Simulation summary

A neutral Si vacancy (site 6 of 12) in GeSi12C3 (No. 1) (32-atom cell) was studied in DFT (r2SCAN) (remark: doubtful: the result may have an error that comes from the set-up or the analysis), where its average outward breathing displacement of the defect's nearest neighbours equals 0.500 Å.

A neutral Mg vacancy in Mg2FeO4 (No. 70) (28-atom cell, from the pure elements) was studied in DFT (r2SCAN) (remark: doubtful), where its E_f equals 6.91 eV.